First-principles data

crystal; space group; method; CBM effective mass [m₀]
TlLaCd3Se5; P3m1; r2SCAN+rVV10; 0.17
Hg2CdSe2I2; P-4m2; r2SCAN+rVV10; 0.13
CaSi2H4I2; Fmm2; r²SCAN; 1.08
hexagonal ZnIn2S4; P3m1; r2SCAN+rVV10; 0.19